DFT results

Compound	Space group	System	Method	Work function Φ [eV]
Zr3Ge2	P4/mbm	(100) surface	r²SCAN	3.6
Cu3As	Pm-3m	(111) surface	r²SCAN	4.7